Computed values

Formula & Symmetry & System & Functional & Remark & Result & measured \\
\hline
In$_2$GaPAs$_2$ & Imm2, orthorhombic & - & DFT-PBE & - & volume 26.5 Å^3/atom & - \\
Hf3ZrSe7Te & Cm & sheet, 2 layers & DFT (LDA) & doubtful & electronic DOS in a window of about ±0.2 eV centered on the Fermi energy 0.116 states/eV per atom & - \\
WMoSi$_4$ & Cmme, orthorhombic & neutral N$_{i}$ defect, 36-atom cell, from the pure elements & PET-OMat-S (machine-learned potential) & - & ΔE$_f$ 2.94 eV & - \\
sodium magnesium trifluoride (NaMgF$_3$) & Pnma, orthorhombic & (001)-oriented surface, 10.7 Å film & HSE06@PBE & - & computed E$_g$^dir 8.133 eV & - \\
gallium monophosphide (GaP) & - & neutral H$_{i}$ defect, 32-atom cell & DFT (LDA) & doubtful: the moment doesn't fit the electron count, so bands are partly filled on this k-mesh & cell spin magnetic moment 0.537 μ_B; maximum site-projected spin moment 0.156 μ_B & - \\
MgHg$_2$S$_3$(11-20) slab & P3m1, trigonal & 6.2 Å film & DFT (r2SCAN) & - & ionization energy 5.97 eV & - \\
potassium chloropalladite (K$_2$PdCl$_4$) & P4/mmm, tetragonal & neutral v$_{Pd}$ defect, under +0.75% of biaxial strain in the (001) plane, 28-atom cell & DFT (r2SCAN) & - & cell spin magnetic moment 2 μ_B; maximum site-projected spin moment 0.229 μ_B & - \\
Li4Zn4As3P & P-43m & - & RPBE & - & volume 17.9 Å^3/atom & - \\
NbGeCSi(11-20) slab & P3m1, trigonal & 7.3 Å film & DFT-PBE & - & surface energy γ 0.99 J/m² & - \\
MnCo$_3$ & P4/mmm, tetragonal & - & PET-OMat-S (machine-learned potential) & - & frequency of the lowest Γ-point optical mode (negative values denote imaginary frequencies) 190.2 cm-1 & - \\
Zn$_2$SSe(11-20) slab & R3m, rhombohedral & 3.9 Å film & DFT (LDA) & - & EA 2.99 eV & - \\
SnSi$_5$ & Imm2, orthorhombic & - & HSE06@PBE & - & computed E$_g$^dir 1.132 eV & - \\
HfTiCl$_8$ & P2, monoclinic & - & PET-MAD-S 1.6+D3(BJ) (machine-learned potential) & - & bulk modulus B$_0$ 13 GPa & - \\
NbTiN$_2$(10-10) slab & P-3m1, trigonal & 10.1 Å film & DFT (r2SCAN) & - & work function φ 4.00 eV & - \\
In$_3$GaAs$_4$ & P3m1, trigonal & - & DFT-PBEsol & - & volume 26.9 Å^3/atom & - \\
InGaNAs & Pm & - & PBE+D3(BJ) & doubtful: it includes the strain energy of another functional's geometry & formation energy -0.02 eV/atom & - \\
Mg$_2$HfSiAs$_4$ & I-4, tetragonal & - & TASK & - & electron band mass 0.49 m_e & - \\
aluminium (Al) & - & (001)-oriented surface, 6.0 Å film & DFT-PBE & - & work function φ 4.43 eV & work function 4.41 eV (fcc, (001) face) \\
Ga$_2$NP(11-20) slab & R3m, rhombohedral & 5.3 Å film & DFT (r2SCAN) & - & ⟨d$_{NN}$⟩ 2.009 Å; geometric slab thickness excluding atomic radii 4.328 Å; shortest interatomic distance 1.862 Å & - \\
ScGe$_2$SbTe$_5$ & P3m1, trigonal & I$_{Te}$ defect (next to 3 Sb), 5% I & rev-vdW-DF2 & - & cell parameter a 4.233 Å; c-axis lattice parameter 17.06 Å; mean dopant-site bond length (CN = 3) 3.181 Å; lattice volume change on a per-atom basis 0.890 % & - \\
germanium (Ge) & - & (111)-oriented surface, 13.0 Å film, hydrogen-capped & DFT (LDA) & - & ionization energy 4.51 eV & - \\
ilmenite sodium metabismuthate(11-20) slab & - & 5.6 Å film & DFT (r2SCAN) & - & EA 5.46 eV & - \\
TiRu$_3$O$_8$ & R-3, rhombohedral & neutral v$_{O}$ defect (next to 2 Ru and 1 Ti), 24-atom cell, from the pure elements & DFT-PBEsol & - & ΔE$_f$ 3.48 eV & - \\
In$_3$GaN$_4$ & P3m1, trigonal & - & DFT-PBEsol & - & cell parameter a 3.450 Å; c-axis lattice parameter 11.25 Å & - \\
Ag$_{10}$P$_2$S$_8$ICl$_3$ & Cm, monoclinic & - & DFT (r2SCAN) & - & formation energy -0.39 eV/atom & - \\
Pt$_2$GeSi & Pmn2$_1$, orthorhombic & - & DFT-PBEsol & - & volume 15.6 Å^3/atom & - \\
Fe4Co3NiAl8 & Pm-3m & - & PET-OMat-S (machine-learned potential) & - & bulk modulus B$_0$ 172 GPa & - \\
hafnium titanate (HfTiO$_4$) & P2$_1$/m, monoclinic & - & HSEsol & - & computed E$_g$^dir 5.201 eV & - \\
PbZnSSe(11-20) slab & P3m1, trigonal & 3.9 Å film & DFT-PBEsol & doubtful: the cells may differ in a second way, such as a distortion that only some of them made, so their differences needn't come from the stated change & computed E$_g$^dir 2.840 eV & - \\
AgTaS$_3$ & Cmcm, orthorhombic & neutral v$_{Ta}$ defect, 30-atom cell & DFT (r2SCAN) & - & electronic DOS in a window of about ±0.4 eV centered on the Fermi energy 0.310 states/eV per atom & - \\
Mg$_2$HfTiO$_6$ & P4/mmm, tetragonal & - & DFT-PBEsol & doubtful & m$_h$* (harmonic average over directions) 1.544 m_e & - \\
indium gallium zinc oxide (InGaZnO$_4$) & R3m, rhombohedral & Pb$_{Ga}$ defect, 1 in 4 & DFT (LDA) & doubtful & cell spin magnetic moment 0.000 μ_B; maximum site-projected spin moment 0.000 μ_B & - \\